| compound | space group | system | theory | remark | density of states within about 0.4 eV of the Fermi energy [states/eV per atom] |
|---|---|---|---|---|---|
| Pd8Te7Cl | Pmm2 | middle pair | MS0 | - | 0.529 |
| Ti5In3 | P63/mcm | Pb substituting for In, 1 in 12 | r²SCAN | - | 1.032 |
| triclinic CuI3 | P-1 | neutral I on the Cu site (ICu), 32-site supercell | GGA-PBEsol | - | 0.537 |
| tetragonal Pd12TiLa3 | P4/mmm | Sr-for-La substitution (SrLa) (site 1 of 2), substituted fraction x = 1/6 | r²SCAN | - | 0.305 |
| B2 RuV | - | Hf-for-vanadium substitution (Hf_V), substituted fraction x = 1/16 | HISS | - | 0.859 |
| triclinic AgCaSr | P-1 | - | MS-B86bl | - | 0.782 |
| Ca2Au3Bi | P6/mmm | - | r2SCAN+SOC | doubtful | 0.347 |
| cubic In3Te4 | P-43m | - | N12 | - | 0.535 |
| trigonal FeZr6As2 | P31m | Ge-for-As substitution (GeAs), substituted fraction x = 1/6 | HSEsol | doubtful: the cells may differ in a second way, such as a distortion that only some of them made, so their differences needn't come from the stated change | 0.651 |
| trigonal MoTiS2Se2 | P3m1 | P-for-S substitution (PS) (next to 3 Ti), substituted fraction x = 1/8 | HISS | - | 0.126 |
| BaPdGeSi2 | I4mm | - | r2SCAN-L | - | 0.351 |
| trigonal Sn2AuNi2 | P3m1 | neutral Ni on the Au site (NiAu), 30-site supercell | HSEsol | - | 0.310 |
| Heusler SnNi2Nb | - | In-for-Sn substitution (InSn), substituted fraction x = 1/8 | GGA-PBEsol | - | 0.659 |
| tetragonal RuSrP | P4/nmm | neutral interstitial Ru (Ru_i), 24-site supercell | HSEsol | - | 0.415 |
| Cu3Au-type Cu3Pd | - | Au-for-Cu substitution (AuCu), 3.7% Au-doped | MS-PBEl | - | 0.390 |
| orthorhombic Cu2GeSe3 | - | Pd-for-Cu substitution (PdCu), substituted fraction x = 1/10 | GGA-PBEsol | doubtful: it relaxed to a cell whose proportions differ from the given one's by over 8% | 0.276 |